First-principles data

rock-salt MgO:B with 4 B substituting for Mg and 2 Mg vacancies, 16 formula units (most stable configuration found, cell and ions fully relaxed, Cm symmetry) was studied in r2SCAN+rVV10 (remark: not checked against measurements; the rock-salt cell is partly reconstructed), where its proportion of the valence band edge derived from oxygen states equals 0.96, its CBM O fraction equals 0.55, its CBM Mg fraction equals 0.26 and its CBM B fraction equals 0.18.